Compound & System & Theory & Remark & Result \\
\hline
BuSH adsorbed on bare TiN(100) & coverage 0.86 per nm², intact & r2SCAN+rVV10 & - & shortest S-Ti bond length between adsorbate and surface 2.69 angstrom; largest change in d(S–C) from the free to the adsorbed molecule 0.011 angstrom \\
EtSH adsorbed on bare C54-TiSi2(001) & adsorbed without dissociation, 0.64/nm² & rev-vdW-DF2 & the thin slab distorts; the surface is metastable, as it has a lower form & shortest S-Ti bond length between adsorbate and surface 2.56 angstrom \\
HexSH adsorbed on hydroxylated anatase TiO2(001), with 4.7 terminal OH per nm² & adsorbed without dissociation, 0.78/nm² & r2SCAN+rVV10 & the real surface's reconstruction is left out & shortest S-Ti bond length between adsorbate and surface 2.74 angstrom \\